First-principles data

## IrSc<sub>2</sub>CoO<sub>8</sub> (Cmmm, orthorhombic), at a temperature of 300 K
r2SCAN+U results
κ<sub>L</sub> ∥ a (within one 100 nm grain): 6.7 W m⁻¹ K⁻¹
lattice thermal conductivity along the b axis within a single 100 nm grain: 6.1 W m⁻¹ K⁻¹
c-axis lattice thermal conductivity of a single 100 nm grain: 6.7 W m⁻¹ K⁻¹

## Cd5Se4S (P3m1), at 300 K
r2SCAN+rVV10 results
κ<sub>L</sub> ∥ a (within one 100 nm grain): 2.8 W m⁻¹ K⁻¹
lattice thermal conductivity along the b axis within a single 100 nm grain: 2.8 W m⁻¹ K⁻¹
c-axis lattice thermal conductivity of a single 100 nm grain: 1.8 W m⁻¹ K⁻¹

## palladium diselenide (P2<sub>1</sub>/c, monoclinic), at a temperature of 600 K
r2SCAN+rVV10 results
κ<sub>L</sub> ∥ a (within one 100 nm grain): 1.3 W m⁻¹ K⁻¹
lattice thermal conductivity along the b axis within a single 100 nm grain: 4.0 W m⁻¹ K⁻¹
c-axis lattice thermal conductivity of a single 100 nm grain: 6.0 W m⁻¹ K⁻¹

## ZnDyRbTe<sub>3</sub> (Cmcm, orthorhombic), at a temperature of 300 K
r2SCAN+rVV10 results
κ<sub>L</sub> ∥ a (within one 100 nm grain): 1.6 W m⁻¹ K⁻¹
lattice thermal conductivity along the b axis within a single 100 nm grain: 0.33 W m⁻¹ K⁻¹
c-axis lattice thermal conductivity of a single 100 nm grain: 0.90 W m⁻¹ K⁻¹